Simulation summary

## pseudomorphic Ru on Rh(100)
RPBE results
remark: the same calculation in r2SCAN+rVV10 missed its lab check on wetting
incremental formation energy per atom of layer 1 vs. unstrained bulk metal (negative values indicate wetting): 0.47 eV
energy cost per atom of growing monolayer 2 from strain-free bulk metal: -0.03 eV
energy cost per atom of growing monolayer 3 from strain-free bulk metal: 0.16 eV
areal energy cost of depositing the first monolayer from the bulk metal (negative if favorable): 1.02 J m-2
cohesive energy per atom of the first monolayer on the substrate, including film–substrate bonding, vs. free atoms (positive = bound): 5.50 eV
first-monolayer subsurface energy relative to the surface overlayer, per atom (negative if burial is favoured): -0.51 eV

## pseudomorphic Pd on TiN(111), with a full layer of O in the places of the next N
r2SCAN+rVV10 results
remark: this method missed its lab check on wetting; this method wrongly makes the bulk metal magnetic; an idealized termination
incremental formation energy per atom of layer 1 vs. unstrained bulk metal (negative values indicate wetting): 1.46 eV
energy cost per atom of growing monolayer 2 from strain-free bulk metal: 0.05 eV
energy cost per atom of growing monolayer 3 from strain-free bulk metal: 0.05 eV
areal energy cost of depositing the first monolayer from the bulk metal (negative if favorable): 3.03 J m-2

## pseudomorphic Ag on W(100)
RPBE results
remark: the same calculation in r2SCAN+rVV10 missed its lab check on wetting
incremental formation energy per atom of layer 1 vs. unstrained bulk metal (negative values indicate wetting): -0.61 eV
energy cost per atom of growing monolayer 2 from strain-free bulk metal: -0.06 eV
energy cost per atom of growing monolayer 3 from strain-free bulk metal: 0.02 eV
areal energy cost of depositing the first monolayer from the bulk metal (negative if favorable): -0.96 J m-2
cohesive energy per atom of the first monolayer on the substrate, including film–substrate bonding, vs. free atoms (positive = bound): 2.63 eV
first-monolayer subsurface energy relative to the surface overlayer, per atom (negative if burial is favoured): 3.34 eV

## pseudomorphic Re film on Cu(100)
DFT (PBEsol) results
remark: the same calculation in r2SCAN+rVV10 missed its lab check on wetting; a stack has a lower form in a 2×2 cell
incremental formation energy per atom of layer 1 vs. unstrained bulk metal (negative values indicate wetting): 1.21 eV
energy cost per atom of growing monolayer 2 from strain-free bulk metal: 0.85 eV
energy cost per atom of growing monolayer 3 from strain-free bulk metal: 0.33 eV
areal energy cost of depositing the first monolayer from the bulk metal (negative if favorable): 3.05 J m-2
cohesive energy per atom of the first monolayer on the substrate, including film–substrate bonding, vs. free atoms (positive = bound): 7.58 eV
first-monolayer subsurface energy relative to the surface overlayer, per atom (negative if burial is favoured): -0.36 eV

## pseudomorphic Os film on Ru(0001)
rev-vdW-DF2 results
remark: the same calculation in r2SCAN+rVV10 missed its lab check on wetting
incremental formation energy per atom of layer 1 vs. unstrained bulk metal (negative values indicate wetting): 0.11 eV
energy cost per atom of growing monolayer 2 from strain-free bulk metal: 0.00 eV
energy cost per atom of growing monolayer 3 from strain-free bulk metal: 0.02 eV
areal energy cost of depositing the first monolayer from the bulk metal (negative if favorable): 0.28 J m-2
cohesive energy per atom of the first monolayer on the substrate, including film–substrate bonding, vs. free atoms (positive = bound): 8.60 eV
first-monolayer subsurface energy relative to the surface overlayer, per atom (negative if burial is favoured): -0.13 eV

## pseudomorphic Mo film on Nb(110)
RPBE results
remark: the same calculation in r2SCAN+rVV10 missed its lab check on wetting
incremental formation energy per atom of layer 1 vs. unstrained bulk metal (negative values indicate wetting): 0.25 eV
energy cost per atom of growing monolayer 2 from strain-free bulk metal: 0.05 eV
energy cost per atom of growing monolayer 3 from strain-free bulk metal: 0.09 eV
areal energy cost of depositing the first monolayer from the bulk metal (negative if favorable): 0.50 J m-2
cohesive energy per atom of the first monolayer on the substrate, including film–substrate bonding, vs. free atoms (positive = bound): 5.41 eV
first-monolayer subsurface energy relative to the surface overlayer, per atom (negative if burial is favoured): -0.30 eV

## pseudomorphic V film on Rh(111)
RPBE results
remark: the same calculation in r2SCAN+rVV10 missed its lab check on wetting
incremental formation energy per atom of layer 1 vs. unstrained bulk metal (negative values indicate wetting): 0.00 eV
energy cost per atom of growing monolayer 2 from strain-free bulk metal: -0.13 eV
energy cost per atom of growing monolayer 3 from strain-free bulk metal: 0.12 eV
areal energy cost of depositing the first monolayer from the bulk metal (negative if favorable): -0.01 J m-2
cohesive energy per atom of the first monolayer on the substrate, including film–substrate bonding, vs. free atoms (positive = bound): 4.84 eV
first-monolayer subsurface energy relative to the surface overlayer, per atom (negative if burial is favoured): -1.13 eV

## pseudomorphic Al on Ag(100)
r2SCAN+rVV10 results
remark: this method missed its lab check on wetting
incremental formation energy per atom of layer 1 vs. unstrained bulk metal (negative values indicate wetting): 0.13 eV
energy cost per atom of growing monolayer 2 from strain-free bulk metal: -0.17 eV
energy cost per atom of growing monolayer 3 from strain-free bulk metal: 0.06 eV
areal energy cost of depositing the first monolayer from the bulk metal (negative if favorable): 0.24 J m-2
cohesive energy per atom of the first monolayer on the substrate, including film–substrate bonding, vs. free atoms (positive = bound): 3.61 eV
first-monolayer subsurface energy relative to the surface overlayer, per atom (negative if burial is favoured): -0.28 eV

## pseudomorphic Au on monolayer WS2
DFT (PBEsol) results
remark: the same calculation in r2SCAN+rVV10 missed its lab check on wetting
incremental formation energy per atom of layer 1 vs. unstrained bulk metal (negative values indicate wetting): 1.17 eV
energy cost per atom of growing monolayer 2 from strain-free bulk metal: 0.12 eV
energy cost per atom of growing monolayer 3 from strain-free bulk metal: -0.04 eV
areal energy cost of depositing the first monolayer from the bulk metal (negative if favorable): 2.19 J m-2
cohesive energy per atom of the first monolayer on the substrate, including film–substrate bonding, vs. free atoms (positive = bound): 2.56 eV

## pseudomorphic Ag film on Pd(100)
rev-vdW-DF2 results
remark: the same calculation in r2SCAN+rVV10 missed its lab check on wetting; the program warned about an electronic state
incremental formation energy per atom of layer 1 vs. unstrained bulk metal (negative values indicate wetting): -0.42 eV
energy cost per atom of growing monolayer 2 from strain-free bulk metal: 0.00 eV
areal energy cost of depositing the first monolayer from the bulk metal (negative if favorable): -0.87 J m-2
cohesive energy per atom of the first monolayer on the substrate, including film–substrate bonding, vs. free atoms (positive = bound): 3.18 eV
first-monolayer subsurface energy relative to the surface overlayer, per atom (negative if burial is favoured): 0.33 eV

## pseudomorphic Ag on bare WC(0001), ending in W
r2SCAN+rVV10 results
remark: this method missed its lab check on wetting
incremental formation energy per atom of layer 1 vs. unstrained bulk metal (negative values indicate wetting): -0.34 eV
energy cost per atom of growing monolayer 2 from strain-free bulk metal: -0.10 eV
energy cost per atom of growing monolayer 3 from strain-free bulk metal: -0.08 eV
areal energy cost of depositing the first monolayer from the bulk metal (negative if favorable): -0.74 J m-2
cohesive energy per atom of the first monolayer on the substrate, including film–substrate bonding, vs. free atoms (positive = bound): 3.51 eV

## pseudomorphic Zn film on Rh(100)
r2SCAN+rVV10 results
remark: this method missed its lab check on wetting
incremental formation energy per atom of layer 1 vs. unstrained bulk metal (negative values indicate wetting): -1.13 eV
energy cost per atom of growing monolayer 2 from strain-free bulk metal: 0.07 eV
energy cost per atom of growing monolayer 3 from strain-free bulk metal: 0.05 eV
areal energy cost of depositing the first monolayer from the bulk metal (negative if favorable): -2.53 J m-2
cohesive energy per atom of the first monolayer on the substrate, including film–substrate bonding, vs. free atoms (positive = bound): 2.82 eV
first-monolayer subsurface energy relative to the surface overlayer, per atom (negative if burial is favoured): 0.55 eV

## pseudomorphic Os film on Mg(0001)
r2SCAN+rVV10 results
remark: this method missed its lab check on wetting
incremental formation energy per atom of layer 1 vs. unstrained bulk metal (negative values indicate wetting): 3.00 eV
energy cost per atom of growing monolayer 2 from strain-free bulk metal: 0.93 eV
energy cost per atom of growing monolayer 3 from strain-free bulk metal: 0.89 eV
areal energy cost of depositing the first monolayer from the bulk metal (negative if favorable): 5.50 J m-2
cohesive energy per atom of the first monolayer on the substrate, including film–substrate bonding, vs. free atoms (positive = bound): 5.56 eV
first-monolayer subsurface energy relative to the surface overlayer, per atom (negative if burial is favoured): -1.48 eV

## pseudomorphic Au on Pt(100)
DFT (PBEsol) results
remark: the same calculation in r2SCAN+rVV10 missed its lab check on wetting
incremental formation energy per atom of layer 1 vs. unstrained bulk metal (negative values indicate wetting): -0.42 eV
energy cost per atom of growing monolayer 2 from strain-free bulk metal: -0.03 eV
energy cost per atom of growing monolayer 3 from strain-free bulk metal: 0.00 eV
areal energy cost of depositing the first monolayer from the bulk metal (negative if favorable): -0.89 J m-2
cohesive energy per atom of the first monolayer on the substrate, including film–substrate bonding, vs. free atoms (positive = bound): 4.16 eV
first-monolayer subsurface energy relative to the surface overlayer, per atom (negative if burial is favoured): 0.64 eV

## pseudomorphic Zn film on Ag(110)
DFT (PBEsol) results
remark: the same calculation in r2SCAN+rVV10 missed its lab check on wetting
incremental formation energy per atom of layer 1 vs. unstrained bulk metal (negative values indicate wetting): -0.20 eV
areal energy cost of depositing the first monolayer from the bulk metal (negative if favorable): -0.27 J m-2
cohesive energy per atom of the first monolayer on the substrate, including film–substrate bonding, vs. free atoms (positive = bound): 1.78 eV
first-monolayer subsurface energy relative to the surface overlayer, per atom (negative if burial is favoured): 0.11 eV

## V grown pseudomorphically on fcc Co(110)
r2SCAN+rVV10 results
remark: this method missed its lab check on wetting
incremental formation energy per atom of layer 1 vs. unstrained bulk metal (negative values indicate wetting): 0.16 eV
energy cost per atom of growing monolayer 2 from strain-free bulk metal: 0.15 eV
energy cost per atom of growing monolayer 3 from strain-free bulk metal: 0.15 eV
areal energy cost of depositing the first monolayer from the bulk metal (negative if favorable): 0.30 J m-2
cohesive energy per atom of the first monolayer on the substrate, including film–substrate bonding, vs. free atoms (positive = bound): 4.75 eV
first-monolayer subsurface energy relative to the surface overlayer, per atom (negative if burial is favoured): 0.04 eV

## pseudomorphic Zr film on Hf(0001)
RPBE results
remark: the same calculation in r2SCAN+rVV10 missed its lab check on wetting; the slab's magnetism may be an artefact
incremental formation energy per atom of layer 1 vs. unstrained bulk metal (negative values indicate wetting): -0.08 eV
energy cost per atom of growing monolayer 2 from strain-free bulk metal: 0.02 eV
energy cost per atom of growing monolayer 3 from strain-free bulk metal: -0.01 eV
areal energy cost of depositing the first monolayer from the bulk metal (negative if favorable): -0.14 J m-2
cohesive energy per atom of the first monolayer on the substrate, including film–substrate bonding, vs. free atoms (positive = bound): 5.74 eV
first-monolayer subsurface energy relative to the surface overlayer, per atom (negative if burial is favoured): 0.10 eV

## pseudomorphic W film on Nb(110)
RPBE results
remark: the same calculation in r2SCAN+rVV10 missed its lab check on wetting
incremental formation energy per atom of layer 1 vs. unstrained bulk metal (negative values indicate wetting): 0.52 eV
energy cost per atom of growing monolayer 2 from strain-free bulk metal: 0.05 eV
energy cost per atom of growing monolayer 3 from strain-free bulk metal: 0.11 eV
areal energy cost of depositing the first monolayer from the bulk metal (negative if favorable): 1.07 J m-2
cohesive energy per atom of the first monolayer on the substrate, including film–substrate bonding, vs. free atoms (positive = bound): 7.13 eV
first-monolayer subsurface energy relative to the surface overlayer, per atom (negative if burial is favoured): -0.51 eV

## epitaxial Au film lattice-matched in plane to the bare TiN(100) substrate
RPBE results
remark: the same calculation in r2SCAN+rVV10 missed its lab check on wetting
incremental formation energy per atom of layer 1 vs. unstrained bulk metal (negative values indicate wetting): 0.23 eV
energy cost per atom of growing monolayer 2 from strain-free bulk metal: 0.22 eV
areal energy cost of depositing the first monolayer from the bulk metal (negative if favorable): 0.41 J m-2
cohesive energy per atom of the first monolayer on the substrate, including film–substrate bonding, vs. free atoms (positive = bound): 2.23 eV

## Cu grown pseudomorphically on fcc Co(110)
rev-vdW-DF2 results
remark: the same calculation in r2SCAN+rVV10 missed its lab check on wetting
incremental formation energy per atom of layer 1 vs. unstrained bulk metal (negative values indicate wetting): -0.20 eV
energy cost per atom of growing monolayer 2 from strain-free bulk metal: -0.03 eV
energy cost per atom of growing monolayer 3 from strain-free bulk metal: -0.03 eV
areal energy cost of depositing the first monolayer from the bulk metal (negative if favorable): -0.38 J m-2
cohesive energy per atom of the first monolayer on the substrate, including film–substrate bonding, vs. free atoms (positive = bound): 3.80 eV
first-monolayer subsurface energy relative to the surface overlayer, per atom (negative if burial is favoured): 0.66 eV

## pseudomorphic Rh film on Pd(100)
RPBE results
remark: the same calculation in r2SCAN+rVV10 missed its lab check on wetting; the program warned about an electronic state; the slab's magnetism may be an artefact
incremental formation energy per atom of layer 1 vs. unstrained bulk metal (negative values indicate wetting): 0.59 eV
areal energy cost of depositing the first monolayer from the bulk metal (negative if favorable): 1.19 J m-2
cohesive energy per atom of the first monolayer on the substrate, including film–substrate bonding, vs. free atoms (positive = bound): 4.40 eV

## pseudomorphic Re film on Pt(111)
RPBE results
remark: the same calculation in r2SCAN+rVV10 missed its lab check on wetting
incremental formation energy per atom of layer 1 vs. unstrained bulk metal (negative values indicate wetting): 0.63 eV
energy cost per atom of growing monolayer 2 from strain-free bulk metal: -0.40 eV
energy cost per atom of growing monolayer 3 from strain-free bulk metal: 0.10 eV
areal energy cost of depositing the first monolayer from the bulk metal (negative if favorable): 1.47 J m-2
cohesive energy per atom of the first monolayer on the substrate, including film–substrate bonding, vs. free atoms (positive = bound): 6.41 eV
first-monolayer subsurface energy relative to the surface overlayer, per atom (negative if burial is favoured): -0.93 eV

## pseudomorphic Co film on Ta(110)
rev-vdW-DF2 results
remark: the same calculation in r2SCAN+rVV10 missed its lab check on wetting
incremental formation energy per atom of layer 1 vs. unstrained bulk metal (negative values indicate wetting): 0.05 eV
energy cost per atom of growing monolayer 2 from strain-free bulk metal: 0.55 eV
energy cost per atom of growing monolayer 3 from strain-free bulk metal: 0.44 eV
areal energy cost of depositing the first monolayer from the bulk metal (negative if favorable): 0.10 J m-2
cohesive energy per atom of the first monolayer on the substrate, including film–substrate bonding, vs. free atoms (positive = bound): 5.12 eV
first-monolayer subsurface energy relative to the surface overlayer, per atom (negative if burial is favoured): 0.17 eV

## pseudomorphic Ag on Fe(100)
RPBE results
remark: the same calculation in r2SCAN+rVV10 missed its lab check on wetting
incremental formation energy per atom of layer 1 vs. unstrained bulk metal (negative values indicate wetting): -0.32 eV
energy cost per atom of growing monolayer 2 from strain-free bulk metal: 0.00 eV
energy cost per atom of growing monolayer 3 from strain-free bulk metal: 0.03 eV
areal energy cost of depositing the first monolayer from the bulk metal (negative if favorable): -0.62 J m-2
cohesive energy per atom of the first monolayer on the substrate, including film–substrate bonding, vs. free atoms (positive = bound): 2.33 eV
first-monolayer subsurface energy relative to the surface overlayer, per atom (negative if burial is favoured): 1.30 eV

## pseudomorphic Al overlayer on bare TiN(111)-Ti
DFT (PBEsol) results
remark: the same calculation in r2SCAN+rVV10 missed its lab check on wetting; the slab's magnetism may be an artefact
incremental formation energy per atom of layer 1 vs. unstrained bulk metal (negative values indicate wetting): -0.90 eV
energy cost per atom of growing monolayer 2 from strain-free bulk metal: -0.06 eV
energy cost per atom of growing monolayer 3 from strain-free bulk metal: 0.02 eV
areal energy cost of depositing the first monolayer from the bulk metal (negative if favorable): -1.87 J m-2
cohesive energy per atom of the first monolayer on the substrate, including film–substrate bonding, vs. free atoms (positive = bound): 4.71 eV

## pseudomorphic Pt on Rh(110)
DFT (PBEsol) results
remark: the same calculation in r2SCAN+rVV10 missed its lab check on wetting
incremental formation energy per atom of layer 1 vs. unstrained bulk metal (negative values indicate wetting): -0.33 eV
energy cost per atom of growing monolayer 2 from strain-free bulk metal: -0.07 eV
energy cost per atom of growing monolayer 3 from strain-free bulk metal: 0.06 eV
areal energy cost of depositing the first monolayer from the bulk metal (negative if favorable): -0.52 J m-2
first-monolayer subsurface energy relative to the surface overlayer, per atom (negative if burial is favoured): 0.22 eV

## pseudomorphic Nb on Ir(100)
rev-vdW-DF2 results
remark: the same calculation in r2SCAN+rVV10 missed its lab check on wetting
incremental formation energy per atom of layer 1 vs. unstrained bulk metal (negative values indicate wetting): -0.53 eV
energy cost per atom of growing monolayer 2 from strain-free bulk metal: -0.13 eV
energy cost per atom of growing monolayer 3 from strain-free bulk metal: 0.20 eV
areal energy cost of depositing the first monolayer from the bulk metal (negative if favorable): -1.15 J m-2
first-monolayer subsurface energy relative to the surface overlayer, per atom (negative if burial is favoured): -0.78 eV

## pseudomorphic Pt on TiN(111), with a full layer of O in the places of the next N
DFT (PBEsol) results
remark: the same calculation in r2SCAN+rVV10 missed its lab check on wetting; an idealized termination
incremental formation energy per atom of layer 1 vs. unstrained bulk metal (negative values indicate wetting): 2.06 eV
energy cost per atom of growing monolayer 2 from strain-free bulk metal: 0.05 eV
energy cost per atom of growing monolayer 3 from strain-free bulk metal: 0.04 eV
areal energy cost of depositing the first monolayer from the bulk metal (negative if favorable): 4.27 J m-2

## epitaxial Mo film lattice-matched in plane to the bare ZrN(100) substrate
DFT (PBEsol) results
remark: the same calculation in r2SCAN+rVV10 missed its lab check on wetting
incremental formation energy per atom of layer 1 vs. unstrained bulk metal (negative values indicate wetting): 2.17 eV
energy cost per atom of growing monolayer 2 from strain-free bulk metal: -0.95 eV
energy cost per atom of growing monolayer 3 from strain-free bulk metal: 0.42 eV
areal energy cost of depositing the first monolayer from the bulk metal (negative if favorable): 3.32 J m-2
cohesive energy per atom of the first monolayer on the substrate, including film–substrate bonding, vs. free atoms (positive = bound): 4.95 eV

## pseudomorphic Ta film on Os(0001)
rev-vdW-DF2 results
remark: the same calculation in r2SCAN+rVV10 missed its lab check on wetting
incremental formation energy per atom of layer 1 vs. unstrained bulk metal (negative values indicate wetting): -0.02 eV
energy cost per atom of growing monolayer 2 from strain-free bulk metal: 0.20 eV
energy cost per atom of growing monolayer 3 from strain-free bulk metal: 0.34 eV
areal energy cost of depositing the first monolayer from the bulk metal (negative if favorable): -0.04 J m-2
cohesive energy per atom of the first monolayer on the substrate, including film–substrate bonding, vs. free atoms (positive = bound): 8.27 eV
first-monolayer subsurface energy relative to the surface overlayer, per atom (negative if burial is favoured): 0.05 eV

## pseudomorphic Au film on Pd(110)
DFT (PBEsol) results
remark: the same calculation in r2SCAN+rVV10 missed its lab check on wetting
incremental formation energy per atom of layer 1 vs. unstrained bulk metal (negative values indicate wetting): -0.49 eV
energy cost per atom of growing monolayer 2 from strain-free bulk metal: -0.06 eV
energy cost per atom of growing monolayer 3 from strain-free bulk metal: -0.03 eV
areal energy cost of depositing the first monolayer from the bulk metal (negative if favorable): -0.74 J m-2
cohesive energy per atom of the first monolayer on the substrate, including film–substrate bonding, vs. free atoms (positive = bound): 4.22 eV
first-monolayer subsurface energy relative to the surface overlayer, per atom (negative if burial is favoured): 0.27 eV

## pseudomorphic Os film on Cu(100)
r2SCAN+rVV10 results
remark: this method missed its lab check on wetting
incremental formation energy per atom of layer 1 vs. unstrained bulk metal (negative values indicate wetting): 1.43 eV
energy cost per atom of growing monolayer 2 from strain-free bulk metal: 0.83 eV
energy cost per atom of growing monolayer 3 from strain-free bulk metal: 0.59 eV
areal energy cost of depositing the first monolayer from the bulk metal (negative if favorable): 3.63 J m-2
cohesive energy per atom of the first monolayer on the substrate, including film–substrate bonding, vs. free atoms (positive = bound): 7.13 eV
first-monolayer subsurface energy relative to the surface overlayer, per atom (negative if burial is favoured): -0.28 eV